r²SCAN+U predicts that monoclinic Mn8Bi3LaO20 (space group No. 6) has an average Bader volume of La of 17.3 Å3, an average Bader volume of Bi of 16.5 Å3, an average Bader volume of Mn of 7.9 Å3 and an average Bader volume of O of 12.3 Å3.